tetragonal PtLa2BaO5 in No. 127, antisite platinum on the lanthanum sublattice (PtLa)
functional: r²SCAN with HSE06 band edges
transition level above valence band (0/-1): 0.98 eV
transition level below conduction band (0/-1): 2.69 eV
transition level above valence band (-1/-2): 1.78 eV
transition level below conduction band (-1/-2): 1.89 eV
transition level above valence band (-2/-3): 2.07 eV
transition level below conduction band (-2/-3): 1.60 eV

P2N6H10S in P21/c, Si on N's site, site 4e at 0.01 0.56 0.24
functional: DD-RSH-CAM
transition level above valence band (+1/-1): 3.92 eV
transition level below conduction band (+1/-1): 3.39 eV

cubic indium phosphide in No. 216, pair made of the indium vacancy and carbon incorporated on the phosphorus sublattice (VIn–CP)
functional: HSE06
remark: C_P–v_In(0) can rearrange into a lower defect; C_P–v_In can rearrange into a lower defect
transition level above valence band (0/-3): 1.13 eV
transition level below conduction band (0/-3): 0.22 eV

trigonal yttrium fluoride in No. 165, hafnium incorporated on the yttrium sublattice (HfY)
functional: r²SCAN with HSE06 band edges
remark: further charges may be stable
transition level above valence band (+1/0): 8.13 eV
transition level below conduction band (+1/0): 1.89 eV
transition level above valence band (0/-2): 8.58 eV
transition level below conduction band (0/-2): 1.44 eV
transition level above valence band (-2/-3): 8.90 eV
transition level below conduction band (-2/-3): 1.12 eV

monoclinic C4H4BrN2NaO3 in No. 15, fluorine incorporated on the oxygen sublattice (FO), Wyck. 8f, x/a = 0.15, y/b = 0.36, z/c = 0.86
functional: HSE06
transition level above valence band (+1/0): 1.94 eV
transition level below conduction band (+1/0): 2.53 eV
transition level above valence band (0/-1): 2.04 eV
transition level below conduction band (0/-1): 2.43 eV

TiSn9O20 in C2/m, Al on Sn's site, site 2c at 0 0 0.5
functional: r²SCAN with HSE06 band edges
remark: further charges may be stable
transition level above valence band (0/-1): 0.90 eV
transition level below conduction band (0/-1): 2.37 eV

hexagonal Ni3Cs2S4 in No. 194, oxygen incorporated on the sulfur sublattice (OS), site multiplicity 4, Wyckoff letter e, coordinates 0 0 0.15
functional: r²SCAN+rVV10 with HSE06 band edges
transition level above valence band (+1/0): 0.10 eV
transition level below conduction band (+1/0): 2.28 eV

monoclinic HfO2 in P21/c, C on O's site next to Ti on Hf's site
functional: r2SCAN
remark: some electrons of C_O–Ti_Hf(-3) may be the host's own
transition level above valence band (-2/-3): 4.49 eV